{"compound": "Ac2IrTl4In4 intermetallic", "space_group": "No. 123", "method": "GGA-PBEsol", "logarithmic mean energy of the phonons that couple [meV]": 6.4, "London penetration depth without defects [nm]": 56, "coherence length without defects [nm]": 3472, "product of λ and the phonons' mean square energy [meV²]": 30}
{"compound": "silver osmium oxide Ag2Os3O9", "space_group": "No. 204", "method": "r²SCAN", "largest atomic moment [μB]": 0.58, "magnetisation [T]": 0.06, "size of the spin polarisation at Fermi level [%]": 14, "lead of parallel spins over the best other order [meV per magnetic atom]": -23}